Calculations on ZnZr (space group #164) (same cell size and shape as MgZr) with TM yield a D(E) averaged from about 0.2 eV below to about 0.2 eV above E_F of 0.945 states/eV per atom and a mean carrier speed at the Fermi energy of 2.844 10⁵ m/s.
With GGA-PBEsol, we obtain for post-perovskite CaPtO₃ (remark: without LO-TO splitting) an ω_max(Γ) of 660 cm⁻¹.
As measured, Mg2Si (Fm-3m) has a = 6.338 Å (300 K) and a density of 2 g/cm³ (293 K, approximate value). With r²SCAN, we obtain for Mg₂Si (space group #225) a cell parameter a of 6.328 Å, a density of 2.011 g/cm3, an average nearest-neighbor distance of 2.740 Å, a smallest first-neighbour distance of silicon of 2.740 Å and a maximum distance from Si to its first-shell neighbors of 2.740 Å.
Calculations on Cs₂Ge₂TeSeS₄ (space group #1) with DD-RSH-CAM yield a theoretical energy gap of 3.41 eV.